First-principles data

compound & symmetry & system & theory & remark & highest phonon wavenumber at q = 0 (without LO–TO splitting) [cm-1] \\
\hline
NiCoZrSi2 & I-4m2 & +2% uniaxial deformation along [001] & DFT (r2SCAN) & without LO-TO splitting & 476 \\